Computed values

[r²SCAN] Pb3SnSeSTe2 (space group Pm), Pm order with 20% unlike pairs: total energy minus that of the Pm configuration in which 40% of pairs are unlike = -0.712 meV atom⁻¹